Task: estimate the ωB97X-D3(BJ) result for the post-reaction complex of the ligand exchange NbBr5 + Zn(C2H5)2 → Nb(C2H5)Br4 + Zn(C2H5)Br in the gas phase (calculated as a singlet).
Answer: molar entropy at 298 K and 1 bar referenced to the isolated reactants -177.8 J/(mol K), niobium–carbon interatomic distance for the additional bond joining the reactants 2.87 Å, Mayer bond order for the additional inter-reactant Nb-C bond 0.12, bromine–zinc interatomic distance for the additional bond joining the reactants 2.61 Å, Mayer bond order for the additional inter-reactant Br-Zn bond 0.29 and Hirshfeld partial charge summed over the first reactant's atoms -0.07 e

Task: estimate the ωB97X-D3(BJ) result for the product complex of the gas-phase silylation InCl3 + Si2H6 → In(SiH3)Cl2 + SiH3Cl (singlet).
Answer: molar entropy at 298 K and 1 bar referenced to the isolated reactants -126.3 J/(mol K) and Hirshfeld partial charge summed over the first reactant's atoms -0.19 e

Task: estimate the ωB97X-D3(BJ) result for a reaction intermediate of AlF3 + Al(C2H5)3 → Al(C2H5)F2 + Al(C2H5)2F (ligand exchange, gas phase) (spin singlet, original and newly formed bonds coexisting).
Answer: molar entropy at 298 K and 1 bar referenced to the isolated reactants -178.8 J/(mol K), Al–Al distance (additional bond between the reactants) 2.66 Å, Mayer bond order for the extra Al-Al bond linking the two reactants 0.14 and Hirshfeld partial charge summed over the first reactant's atoms -0.21 e

Task: estimate the ωB97X-D3(BJ) result for the product complex of the gas-phase protolysis Pt(MeCp)(CH3)3 + N2H4 → Pt(NH2NH)(CH3)3 + MeCpH (singlet; MeCpH: 1-methylcyclopentadiene).
Answer: molar entropy at 298 K and 1 bar referenced to the isolated reactants -194.9 J/(mol K), carbon–nitrogen interatomic distance for the additional bond joining the reactants 4.12 Å, Mayer bond order for the additional inter-reactant C-N bond 0.13 and Hirshfeld partial charge summed over the first reactant's atoms 0.07 e

Q: What does ωB97X-D3(BJ) give for the reactant complex of the gas-phase oxidative addition Ir(EtCp) + NH3 → IrH(EtCp)(NH2) (triplet multiplicity)?
A: The molar entropy at 298 K and 1 bar referenced to the isolated reactants is -144.4 J/(mol K), the Hirshfeld partial charge summed over the first reactant's atoms is -0.27 e and the net spin population (α − β) on the first reactant moiety is 1.92.

Task: estimate the ωB97X-D3(BJ) result for the reactant complex of the gas-phase oxidative addition Rh(acac)(cod) + HI → RhH(acac)(cod)I (singlet; acac: acetylacetonate, cod: 1,5-cyclooctadiene).
Answer: molar entropy at 298 K and 1 bar referenced to the isolated reactants -140.7 J/(mol K) and Hirshfeld partial charge summed over the first reactant's atoms 0.12 e

Task: estimate the ωB97X-D3(BJ) result for the reactant complex of the gas-phase reaction Hf(N(CH3)2)3Cp + HOSiH2OSiH2OH → Hf(OSiH2OSiH2OH)(N(CH3)2)3 + CpH (singlet; path: proton relay through the neighboring OH; second reactant: a molecular model of a pair of neighbouring silanols; surface modeled: silica).
Answer: molar entropy at 298 K and 1 bar referenced to the isolated reactants -251.6 J/(mol K), nitrogen–silicon interatomic distance for the additional bond joining the reactants 1.96 Å, Mayer bond order for the additional inter-reactant N-Si bond 0.61 and Hirshfeld partial charge summed over the first reactant's atoms 0.14 e

Q: What does ωB97X-D3(BJ) give for the post-reactive complex in the gas-phase abstraction reaction of H atoms with MoF5 to give MoF4 and HF (triplet multiplicity)?
A: The molar entropy at 298 K and 1 bar referenced to the isolated reactants is -76.3 J/(mol K), the Hirshfeld partial charge summed over the first reactant's atoms is -0.26 e and the net spin population (α − β) on the first reactant moiety is 2.00.

Task: estimate the ωB97X-D3(BJ) result for the product complex of the gas-phase protolysis Cu(acac)2 + HI → Cu(acac)I + Hacac (doublet; Hacac: acetylacetone (enol), acac: acetylacetonate).
Answer: molar entropy at 298 K and 1 bar referenced to the isolated reactants -128.4 J/(mol K), Hirshfeld partial charge summed over the first reactant's atoms 0.26 e and net spin population (α − β) on the first reactant moiety 0.85

Q: What does ωB97X-D3(BJ) give for an intermediate of the gas-phase insertion SiH2(CH3)2 + SiH2 → CH3SiH(CH3)SiH3 (singlet, with both the old and the new bonds)?
A: The molar entropy at 298 K and 1 bar referenced to the isolated reactants is -146.1 J/(mol K), the Si···H separation in the shorter of the additional bonds joining the reactants is 2.03 Å, the Si–H Mayer bond order (shorter extra bond linking the reactants) is 0.20, the d(Si–H) of the longer extra bond linking the two reactants is 2.04 Å, the bond order (Mayer) of the longer extra silicon–hydrogen bond joining the two reactants is 0.20 and the Hirshfeld partial charge summed over the first reactant's atoms is 0.04 e.

Task: estimate the ωB97X-D3(BJ) result for the post-reaction complex of the ligand exchange ReF6 + Al(CH3)3 → Re(CH3)F5 + Al(CH3)2F in the gas phase (S = 1/2).
Answer: molar entropy at 298 K and 1 bar referenced to the isolated reactants -184.9 J/(mol K), fluorine–aluminum interatomic distance for the additional bond joining the reactants 1.85 Å, Mayer bond order for the additional inter-reactant F-Al bond 0.54, Hirshfeld partial charge summed over the first reactant's atoms -0.17 e and net spin population (α − β) on the first reactant moiety 1.00

Q: What does ωB97X-D3(BJ) give for the reactant complex (RC) for WCl5 + SiH(NH2)3 → WHCl4 + SiCl(NH2)3 in the gas phase (doublet; second reactant: a molecular model of a hydride on nitride; surface modeled: silicon nitride)?
A: The molar entropy at 298 K and 1 bar referenced to the isolated reactants is -176.0 J/(mol K), the tungsten–nitrogen interatomic distance for the additional bond joining the reactants is 2.25 Å, the Mayer bond order for the additional inter-reactant W-N bond is 0.51, the Hirshfeld partial charge summed over the first reactant's atoms is -0.23 e and the net spin population (α − β) on the first reactant moiety is 0.98.

Q: What does ωB97X-D3(BJ) give for the precursor complex in the gas-phase ligand metathesis of MoO2Cl2 with Al(C2H5)3 giving MoO2(C2H5)Cl and Al(C2H5)2Cl (calculated as a singlet)?
A: The molar entropy at 298 K and 1 bar referenced to the isolated reactants is -177.5 J/(mol K), the oxygen–aluminum interatomic distance for the additional bond joining the reactants is 2.06 Å, the Mayer bond order for the additional inter-reactant O-Al bond is 0.31 and the Hirshfeld partial charge summed over the first reactant's atoms is 0.23 e.

Task: estimate the ωB97X-D3(BJ) result for the product complex of the gas-phase reaction Si(CH3)3(NHSi(CH3)3) + Si(NH2)(OSiH3)3 → Si(CH3)3(NHSi(OSiH3)3) + Si(CH3)3(NH2) (singlet; second reactant: a molecular model of an amino group on oxide; surface modeled: silicon oxynitride).
Answer: molar entropy at 298 K and 1 bar referenced to the isolated reactants -193.6 J/(mol K) and Hirshfeld partial charge summed over the first reactant's atoms 0.13 e

Q: What does ωB97X-D3(BJ) give for an intermediate local minimum on the gas-phase silylation path from Rh(CH2CHCH2)(CO)2 + Si2H6 to Rh(SiH3)(CO)2 + SiH3CH2CHCH2 (singlet, containing the reactant's Rh–C bond and the product's Rh–Si bond but no other reacting bond)?
A: The molar entropy at 298 K and 1 bar referenced to the isolated reactants is -175.2 J/(mol K), the rhodium–silicon interatomic distance for the additional bond joining the reactants is 2.38 Å, the Mayer bond order for the additional inter-reactant Rh-Si bond is 0.77 and the Hirshfeld partial charge summed over the first reactant's atoms is 0.25 e.

Q: What does ωB97X-D3(BJ) give for the reactant complex (RC) for HfI4 + C6H5OH → Hf(OC6H5)I3 + HI in the gas phase (singlet; second reactant: a molecular model of a phenolic hydroxyl; surface modeled: an oxidised carbon mask, or a resist)?
A: The molar entropy at 298 K and 1 bar referenced to the isolated reactants is -157.8 J/(mol K) and the Hirshfeld partial charge summed over the first reactant's atoms is -0.18 e.

Q: What does ωB97X-D3(BJ) give for the product complex of the gas-phase silylation Co(acac)2 + SiH4 → Co(SiH3)(acac) + Hacac (quartet; Hacac: acetylacetone (enol), acac: acetylacetonate)?
A: The molar entropy at 298 K and 1 bar referenced to the isolated reactants is -112.0 J/(mol K), the Hirshfeld partial charge summed over the first reactant's atoms is 0.12 e and the net spin population (α − β) on the first reactant moiety is 2.90.

Q: What does ωB97X-D3(BJ) give for the reactant complex of the gas-phase reaction HfCp2Cl2 + SiH(OSiH3)3 → Hf(Si(OSiH3)3)Cp2Cl + HCl (singlet; second reactant: a molecular model of a hydride; surface modeled: silica)?
A: The molar entropy at 298 K and 1 bar referenced to the isolated reactants is -183.6 J/(mol K) and the Hirshfeld partial charge summed over the first reactant's atoms is 0.11 e.

Task: estimate the ωB97X-D3(BJ) result for an intermediate of the gas-phase ligand exchange IrF6 + Al(C2H5)3 → Ir(C2H5)F5 + Al(C2H5)2F (quartet, whose only reacting bonds are the old Ir-F and the new Al-F).
Answer: molar entropy at 298 K and 1 bar referenced to the isolated reactants -136.4 J/(mol K), F···Al separation in the shorter of the additional bonds joining the reactants 1.84 Å, F–Al Mayer bond order (shorter extra bond linking the reactants) 0.63, d(F–Al) of the longer extra bond linking the two reactants 1.85 Å, bond order (Mayer) of the longer extra fluorine–aluminum bond joining the two reactants 0.62 and Hirshfeld partial charge summed over the first reactant's atoms -0.63 e

Q: What does ωB97X-D3(BJ) give for the precursor complex in the gas-phase ligand metathesis of RhF6 with BH3 giving RhHF5 and BH2F (2S + 1 = 4)?
A: The molar entropy at 298 K and 1 bar referenced to the isolated reactants is -99.2 J/(mol K), the Hirshfeld partial charge summed over the first reactant's atoms is -0.26 e and the net spin population (α − β) on the first reactant moiety is 2.08.

Q: What does ωB97X-D3(BJ) give for the reactant complex of the gas-phase protolysis Pt(CH3)2(cod) + HCl → Pt(CH3)(cod)Cl + CH4 (singlet; cod: 1,5-cyclooctadiene)?
A: The molar entropy at 298 K and 1 bar referenced to the isolated reactants is -125.6 J/(mol K) and the Hirshfeld partial charge summed over the first reactant's atoms is 0.07 e.

Task: estimate the ωB97X-D3(BJ) result for the reactant complex (RC) for SiCl3(CH2CH2CH3) + Si(NH2)(OSiH3)3 → SiCl2(NH2)(CH2CH2CH3) + SiCl(OSiH3)3 in the gas phase (singlet; second reactant: a molecular model of an amino group on oxide; surface modeled: silicon oxynitride).
Answer: molar entropy at 298 K and 1 bar referenced to the isolated reactants -193.5 J/(mol K) and Hirshfeld partial charge summed over the first reactant's atoms 0.07 e

Q: What does ωB97X-D3(BJ) give for the reactant complex in the gas-phase reaction of Mo(CO)5 with SiH3OH to give MoH(OSiH3)(CO)5 (singlet; second reactant: a molecular model of a lone silanol, in its smallest model; surface modeled: silica)?
A: The molar entropy at 298 K and 1 bar referenced to the isolated reactants is -147.1 J/(mol K) and the Hirshfeld partial charge summed over the first reactant's atoms is -0.14 e.

Q: What does ωB97X-D3(BJ) give for a reaction intermediate of ScCl3 + BH3 → ScHCl2 + BH2Cl (ligand exchange, gas phase) (spin singlet, original and newly formed bonds coexisting)?
A: The molar entropy at 298 K and 1 bar referenced to the isolated reactants is -142.4 J/(mol K), the scandium–boron interatomic distance for the additional bond joining the reactants is 2.35 Å, the Mayer bond order for the additional inter-reactant Sc-B bond is 0.34, the scandium–hydrogen interatomic distance for the additional bond joining the reactants is 2.16 Å, the Mayer bond order for the additional inter-reactant Sc-H bond is 0.20 and the Hirshfeld partial charge summed over the first reactant's atoms is 0.12 e.

Q: What does ωB97X-D3(BJ) give for the reactant complex for HN(CH3)2 + cyclo[OSiH2OSiH2OSiH2] → CH3N(CH3)SiH2OSiH2OSiH2OH in the gas phase (singlet; second reactant: a molecular model of a siloxane ring of three Si; surface modeled: silica)?
A: The molar entropy at 298 K and 1 bar referenced to the isolated reactants is -148.0 J/(mol K) and the Hirshfeld partial charge summed over the first reactant's atoms is 0.25 e.

Q: What does ωB97X-D3(BJ) (ωB97X-V for some structures) give for an intermediate of the gas-phase ligand exchange WOF4 + AlH(CH3)2 → WH(O)F3 + Al(CH3)2F (singlet, with both the old and the new bonds)?
A: The molar entropy at 298 K and 1 bar referenced to the isolated reactants is -169.0 J/(mol K).

Q: What does ωB97X-D3(BJ) give for the reactant adduct of the vapor-phase abstraction step ScCl3 + SiCl3 → ScCl2 + SiCl4 (S = 1/2)?
A: The molar entropy at 298 K and 1 bar referenced to the isolated reactants is -150.6 J/(mol K), the scandium–chlorine interatomic distance for the additional bond joining the reactants is 2.57 Å, the Mayer bond order for the additional inter-reactant Sc-Cl bond is 0.42, the Hirshfeld partial charge summed over the first reactant's atoms is -0.22 e and the net spin population (α − β) on the first reactant moiety is 0.10.

Task: estimate the ωB97X-D3(BJ) result for the product complex of the gas-phase ligand exchange Pt(MeCp)(CH3)3 + AlCl3 → Pt(MeCp)(CH3)2Cl + Al(CH3)Cl2 (calculated as a singlet).
Answer: molar entropy at 298 K and 1 bar referenced to the isolated reactants -186.3 J/(mol K) and Hirshfeld partial charge summed over the first reactant's atoms 0.27 e

Task: estimate the ωB97X-D3(BJ) result for the reactant complex of the gas-phase reaction Si(CH3)3(OCH3) + Si(O)(OSiH3)3 → Si(CH3)3(OCH2) + Si(OH)(OSiH3)3 (doublet; second reactant: a molecular model of a non-bridging oxygen, which is an Si-O radical; surface modeled: silica).
Answer: molar entropy at 298 K and 1 bar referenced to the isolated reactants -217.0 J/(mol K), Hirshfeld partial charge summed over the first reactant's atoms 0.14 e and net spin population (α − β) on the first reactant moiety 0.10

Task: estimate the ωB97X-D3(BJ) result for the post-reaction complex of the ligand exchange SnCl2 + Si2H6 → SnHCl + SiH3SiH2Cl in the gas phase (calculated as a singlet).
Answer: molar entropy at 298 K and 1 bar referenced to the isolated reactants -150.4 J/(mol K) and Hirshfeld partial charge summed over the first reactant's atoms -0.01 e

Q: What does ωB97X-D3(BJ) give for a reaction intermediate of Al(CH3)2Cl + AlI3 → Al(CH3)2I + AlClI2 (ligand exchange, gas phase) (spin singlet, original and newly formed bonds coexisting)?
A: The molar entropy at 298 K and 1 bar referenced to the isolated reactants is -174.3 J/(mol K) and the Hirshfeld partial charge summed over the first reactant's atoms is 0.03 e.

Task: estimate the ωB97X-D3(BJ) result for a reaction intermediate of SnCl2 + Al(CH3)3 → Sn(CH3)Cl + Al(CH3)2Cl (ligand exchange, gas phase) (spin singlet, original and newly formed bonds coexisting).
Answer: molar entropy at 298 K and 1 bar referenced to the isolated reactants -175.2 J/(mol K) and Hirshfeld partial charge summed over the first reactant's atoms 0.03 e